A neutral silicon-on-germanium antisite (next to 3 Ge, 2 Si, 2 Ti and 3 V) in Ti3VGe4Si4 (#5) (simulation box of 36 atoms) was studied in SOGGA11, where its density of states within about 0.4 eV of the Fermi level equals 0.362 states/eV per atom. A neutral vacancy on the titanium sublattice in ScTiSnN (#186) (simulation box of 32 atoms) was studied in r2SCAN, where its density of states within about 0.4 eV of the Fermi level equals 0.409 states/eV per atom. Tungsten-site tantalum (site 2 of 3) in W3ReS2Se6 (#6) (1 out of 6) was studied in r2SCAN, where its density of states within about 0.4 eV of the Fermi level equals 0.265 states/eV per atom. Within r2SCAN, a neutral C interstitial in NdFe4P12 (Im-3) (34-atom cell) is found to have a density of states within about 0.4 eV of the Fermi level of 0.067 states/eV per atom, a spin polarisation near the Fermi level of 51.07 %, a net spin moment of the cell of 6 μB and a largest spin moment on one atom of 2.768 μB. Within LDA, W2RhCo (#139) is found to have a density of states within about 0.4 eV of the Fermi level of 0.635 states/eV per atom. Within HSE06, Ni6Au2Sn7Pb5 (Pm) is found to have a density of states within about 0.4 eV of the Fermi level of 0.344 states/eV per atom. Palladium-site molybdenum in B2 PdAl (#221) (1 out of 16) was studied in PBEsol, where its density of states within about 0.4 eV of the Fermi level equals 0.362 states/eV per atom. Within rev-vdW-DF2, boron-site gallium in SrIr2B2 (#70) (1 out of 12) is found to have a density of states within about 0.4 eV of the Fermi level of 0.210 states/eV per atom.